Calculated properties

[DFT-HSE06] monoclinic MoSn3Hf12O32 (C2): computed band gap = 2.18 eV
[DFT-r2SCAN] WMo7 (P4/mmm): volume per atom = 15.7 A^3/atom
[DFT-r2SCAN] alumotantite (TaAlO4): mass density = 7.52 g cm⁻³, decomposition energy (negative if stable) = -27 meV per atom, energy of cohesion = 7.03 eV atom⁻¹; vs experiment: density = 7.47 g/cm³ (alumotantite)
[DFT-r2SCAN] Nb18Si6C5P (C2/m), no spin: heat of formation = -0.68 eV atom⁻¹
[DFT-r2SCAN] orthorhombic SnAg5Pd6 (Pmmm): net magnetic moment μ = 0.00 Bohr magnetons per atom
[DFT-r2SCAN] triclinic Al2Fe4Y3 (P-1): surface energy γ of the lowest-energy face in its most stable termination = 1.02 J m⁻², work function Φ for the most stable facet and termination = 3.08 eV
[DFT-r2SCAN] Y2Ge (Pnma), (100) surface (remark: on the second side of (100), with the saddle 2.44 eV below the gas): energy barrier for dissociating gaseous N2 on the surface (r²SCAN) = 0.00 eV
[DFT-r2SCAN] orthorhombic Cu3Mg2Y3 (Cmcm): heat of formation = -0.18 eV atom⁻¹
[DFT-r2SCAN] hexagonal Sm2O3 (P-3m1) (remark: 4f moments left out): net magnetic moment μ = 0.00 Bohr magnetons per atom
[DFT-r2SCAN] trigonal Cd2SrAs2 (P-3m1): volume per atom = 25.9 A^3/atom
[r2SCAN+rVV10] Y3BiS6 (P21/m): smallest principal effective mass of holes = 1.53 mₑ, largest principal effective mass of holes = 8.28 mₑ, magnitude of the exchange splitting of the valence band edge = 0.00 eV, vertical energy spacing from the valence band edge to the next band below = 0.37 eV
[DFT-r2SCAN] tetragonal SnIn2ZnP4 (I-4): heat of formation = -0.32 eV atom⁻¹
[DFT-r2SCAN] hexagonal Sc2Ge3O9 (P6_3/mcm) (remark: without LO-TO splitting): highest optical phonon frequency at Γ = 950 1/cm
[DFT-r2SCAN] BaLa2O4 (Fd-3m), (311) surface: surface energy σ = 0.83 J m⁻²
[DFT-r2SCAN] monoclinic W2Sr3O9 (C2/c): modulus of elasticity in shear = 63 GPa, Young's modulus (Y) = 158 GPa
[DFT-r2SCAN] orthorhombic Ni3Fe13 (Amm2), (013)-oriented surface: surface energy σ = 2.51 J m⁻²
[r2SCAN+rVV10] orthorhombic MnCs2F8 (Pnma) (remark: the magnetic order is undecided): largest atom-resolved magnetic moment = 1.32 μ_B, μ_0M_s = 0.06 T, FM stabilisation energy against the most favourable competing order = 0.0 meV per magnetic atom
[DFT-r2SCAN] TlCu4S3 (P4/mmm), (103) surface (remark: perhaps lowered by a distortion): surface energy σ = 0.23 J m⁻²
[r2SCAN+rVV10] trigonal MnHg2Cs3Cl9 (P-3m1), (10-10)-oriented surface: semi-local DFT ionization potential (IP) = 5.64 eV, electron affinity at the semilocal level = 5.49 eV
[DFT-r2SCAN] hexagonal perovskite Ta4Ba5O15: modulus of elasticity in shear = 67 GPa, Young's modulus (Y) = 171 GPa
[r2SCAN+rVV10] orthorhombic Bi3RhMn (Cmmm): net magnetic moment μ = 0.00 Bohr magnetons per atom
[G0W0 with the Wannier-Mott model (from r2SCAN)] orthorhombic HgMg2S3 (Fdd2) (remark: with the binding by the Wannier-Mott model): computed optical gap E_opt from G_0W_0 plus the Bethe-Salpeter equation = 3.19 eV, G0W0-BSE energy of the first direct exciton = 3.19 eV
[DFT-r2SCAN] orthorhombic In2Ca3O6 (Pmc2_1): mass density = 5.08 g cm⁻³, decomposition energy (negative if stable) = 30 meV per atom, energy of cohesion = 5.14 eV atom⁻¹
[r2SCAN+rVV10] trigonal Hf2ScN3 (P-3m1): volume per atom = 11.4 A^3/atom